Simulation summary

La2Ru2CGe2 (C2/m), point defect P_C, 1/4 substitution by DFT-HSE06 => energy of substitution -1.39 eV